First-principles data

optB88-vdW//rev-vdW-DF2 gives the elementary step CH2CH* → CH2* + CH* on IrAl(110) with mixed Al/Ir termination (remark: the same calculation in rev-vdW-DF2 missed its lab check) an energy barrier for the surface reaction from the adsorbed initial state of 1.39 eV.
r2SCAN+rVV10 predicts that an m-HfO2 (-101) slab in vacuum (P21/c, 8 cation layers) (NH substituted for O on both faces, 1 per face per 35 Å² cell) (remark: not checked against measurements) has a mean bond length in cation plane 1 from each surface, averaged over both sides of 2.089 Å, a mean bond length in cation plane 2 from each surface, averaged over both sides of 2.123 Å, a mean bond length in cation plane 3 from each surface, averaged over both sides of 2.129 Å and a mean bond length in cation plane 4 from each surface, averaged over both sides of 2.126 Å.
HSE06 on r2SCAN geometries predicts that an O atom (bonded to 4 Ga; 3.70 Å from the defect) at interstitial H (charge +1; as a hydroxyl; nearest metals Ga at 2.4 Å, Ga at 2.6 Å, Ga at 2.6 Å, Ga at 3.1 Å and Ga at 3.4 Å) in amorphous Ga2O3 (remark: such values missed their lab check; a learned potential made the glass; includes a lasting rearrangement of the glass) has a ¹⁷O quadrupole coupling constant (C_Q) of -0.74 MHz.
r2SCAN+rVV10 gives the reaction [C4H10O3P]* + Ru(tmm)(CO)3 → [C4H10O3P]Ru(tmm)(CO)2* + CO (Ru(tmm)(CO)3 = tricarbonyl(trimethylenemethane)ruthenium) at a full inhibitor layer of butylphosphonic acid (bound by BuPO3H2 + OH* → PC4H10O3* + H2O; 5.6 per nm²) on Cu2O(100) slab with 5.6 bridge-bonded OH per nm² (native Cu oxide model) (cell footprint 1.43 nm²) (remark: not checked against measurements; from a constrained structure, not a true saddle) a ΔE‡ relative to the separated reactants of 6.71 eV and a reaction barrier from the adsorbed state of 7.08 eV.
transition-state theory on r2SCAN+rVV10 gives the reaction Si3H8(g) → Si2H5* + SiH3* (dissociative adsorption) at the two atoms of one dimer (bare Si and bare Si) on Si(001)-(2×1):H surface, apart from the reacting sites (cell cross-section 2.36 nm² parallel to the surface) (remark: this method missed its lab check on barriers; a lower path may exist) a log10 k (s⁻¹) for barrier crossing from the adsorbed state, 800 °C of 10.4 and a log10 k (s⁻¹) for barrier crossing from the adsorbed state, 1000 °C of 10.8.
RPBE//rev-vdW-DF2 gives the reaction Al(CH3)F* → AlF* + CH3* on Rh(111) (remark: this method puts whole depositions too far uphill) a reaction energy with each species adsorbed separately of -0.04 eV.
rev-vdW-DF2//r2SCAN+rVV10 predicts that an inhibitor layer of 1,2,4-triazole (bound by triazole → C2H3N3*) on bare Mo(110) slab (cell footprint 1.54 nm²) (remark: r2SCAN+rVV10 missed its lab check on layers' densities and losses) has a saturated surface coverage, with filling stopped when sites run out or the energy gain per further molecule is more than 2.0 eV below that of the first of 2.6 molecules per nm².
RPBE on rescaled r2SCAN geometries (VASP) gives Zn on Ag's site at the intrinsic stacking fault on (111) in Ag [Fm-3m] (remark: not checked against measurements) a segregation energy at the site closest to the fault plane (negative = bound) of -0.005 eV.
DD-PBE0 gives F on O's site in amorphous In-Ga-Zn oxide (In:Ga:Zn = 4:2:3) (at an O site originally bonded to Zn at 1.94 Å, In at 2.12 Å, In at 2.24 Å, In at 2.28 Å) (remark: a learned potential made the glass; not checked against measurements; one site in one model) a reaction energy ΔE for V_O (charge 0) + ½F2 → filled site (charge +1) with EF at the conduction band minimum (negative if favourable) of -4.18 eV and a reaction energy ΔE for V_O (charge +2) + ½F2 → filled site (charge +1) with EF at the conduction band minimum (negative if favourable) of -4.94 eV.
LAK with a full core hole on r2SCAN geometries predicts that an O atom (neighbours Ga at 1.95 Å (which has 5 O), Zn at 1.96 Å (4 O), Zn at 2.00 Å (4 O), In at 2.20 Å (5 O)) in amorphous In-Ga-Zn-O (In:Ga:Zn = 1:3:2) (quenched sample no. 3, free of defects, convolved with a 1 eV broadening function, energies calibrated on the observed peak of ZnO) (remark: such values missed their lab check; a learned potential made the glass) has an O K-edge absorption onset at a cross section of 0.25 Mb of 532.27 eV, an absorption-weighted mean photon energy ⟨E⟩ at the O K edge from 528 to 548 eV of 538.70 eV, an O K-edge XANES peak energy (peak 1 of 3) of 534.3 eV, an absorption peak position E_peak at the O K edge (peak 2 of 3) of 537.6 eV and an energy of the 3rd of 3 peaks in the O K-edge XAS spectrum of 540.6 eV.
RPBE//rev-vdW-DF2 predicts that the reaction 3 Al(CH3CH(CH2)CH3)3(g) + Ir(CH2CHCH2)(CO)3(g) → IrAl3(s) + 9 CH3C(CH2)CH3(g) + 3/2 C2H2(g) + 3 CO(g) + 11/2 H2(g) (remark: this method missed its lab check, putting depositions too far uphill) has a reaction energy (electronic) of 6.56 eV, a free energy of reaction, ΔGr, at 200 °C and a partial pressure of 1 bar for each gas of -5.52 eV, a free energy of reaction, ΔGr, at 300 °C and a partial pressure of 1 bar for each gas of -7.67 eV and a free energy of reaction, ΔGr, at 400 °C and a partial pressure of 1 bar for each gas of -9.83 eV.
B2GP-PLYP-D3(BJ)//ωB97X-D3(BJ) predicts that dissociative electron attachment to gas-phase Si(NCO)2 producing Si(NCO)⁻ and NCO (remark: not checked against measurements) has a thermochemical threshold at 0 K of 3.61 eV.